{"formula": "trigonal Ti₃Co₈Al", "sg": "P3m1", "xc": "MACE-MPA-0 (machine-learned potential)", "elastic constant C44 [GPa]": 37.77, "Poisson's ratio (Hill average)": 0.359, "longitudinal speed of sound in a polycrystal [km/s]": 5.975, "transverse speed of sound in a polycrystal [km/s]": 2.800, "elastic Debye temperature [K]": 406.3}
{"formula": "rhombohedral ordered Cd₀.₈Zn₀.₂S₀.₂Te₀.₈", "sg": "R3m", "xc": "PET-OMAD-S (machine-learned potential)", "elastic constant C44 [GPa]": 13.12, "Poisson's ratio (Hill average)": 0.344, "longitudinal speed of sound in a polycrystal [km/s]": 3.371, "transverse speed of sound in a polycrystal [km/s]": 1.644, "elastic Debye temperature [K]": 175.1}